Formula & Case & Method & Result \\
\hline
gaseous CF3CHFCF3 & name: 1,1,1,2,3,3,3-heptafluoropropane & ωB97M-V without VV10//ωB97X-D3(BJ) & dipole moment 1.41 D; mean static electronic polarizability 6.67 Å³ \\
gaseous MoO2(NMe2) & name: (dimethylamido)dioxomolybdenum & ωB97M-V without VV10//ωB97X-D3(BJ) & dipole moment 5.39 D \\
gaseous MoSCl & name: chlorosulfidomolybdenum & ωB97M-V without VV10//ωB97X-D3(BJ) & dipole moment 1.76 D \\
gaseous InI3 & - & PBE0-D3(BJ) & dipole moment 0.01 D; HOMO energy -7.87 eV; calculated HOMO-LUMO gap 4.87 eV; zero-point energy 4.6 kJ/mol; standard entropy at 298 K 384 J/(mol K); harmonic wavenumber of the strongest infrared band 230 cm-1 \\
gaseous Zn3(C6H12NO)3(Me)3 (C6H12NO has SMILES CC([O-])=NC(C)(C)C) & from the crystal with space group P-1, 2 formula units per primitive cell & rev-vdW-DF2 & dipole moment 4.23 D; mean Zn-N bond length 2.026 Å; mean Zn-O bond length 2.184 Å; mean Zn-C bond length 1.954 Å \\
gaseous RhHCl2(PF3)2 & - & ωB97X-D3(BJ) & dipole moment 5.29 D \\
gaseous C10H32Si6 (SMILES C[SiH]1[Si](C)(C)[Si](C)(C)[SiH](C)[Si](C)(C)[Si]1(C)C) & from the crystal with space group P21/c, 2 formula units per primitive cell & rev-vdW-DF2 & dipole moment 0.00 D; lowest harmonic wavenumber 21 cm-1; mean Si-C bond length 1.901 Å; mean Si-Si bond length 2.353 Å \\
gaseous Ni(C12H28NP2SeTe)2 (C12H28NP2SeTe has SMILES CC(C)P(=[Se])(N=P([Te-])(C(C)C)C(C)C)C(C)C) & from the crystal with space group P-1, 1 formula unit per primitive cell & rev-vdW-DF2 & dipole moment 0.00 D; lowest harmonic wavenumber 8 cm-1; mean Ni-Se bond length 2.339 Å; mean Ni-Te bond length 2.513 Å \\